DFT results

TaNiAl2 (I-4m2) by PBE -> atomic volume 15 Å^3/atom
CdHgSeTe (R3m), +3% biaxial strain in the (0001) plane by PBE+D3(BJ) -> atomic volume 33 Å^3/atom